SnBaSb₂ [I4/mcm, No. 140], (100) surface by learned potential, on a structure that it relaxed and DFT didn't => adsorption energy of OH by a learned potential, on a structure that it relaxed and DFT didn't -0.59 eV